Simulation summary

When Sr2CuCl6 [P21/c] is calculated with r2SCAN+rVV10, the electron effective mass along a direction 7° from [001] is 9.6 mₑ, the me*[010] is 27 mₑ and the conduction-band effective mass 7° off the bc-plane normal is 35 mₑ.
We ran r2SCAN on La4Ru2Pd [Fdd2] and found that its La 5d projected DOS at the Fermi level (states/eV per La atom) is 0.58, its La 4f projected DOS at the Fermi level (states/eV per La atom) is 0.052, its Ru 4d projected DOS at the Fermi level (states/eV per Ru atom) is 0.36 and its Pd 4d projected DOS at the Fermi level (states/eV per Pd atom) is 0.064.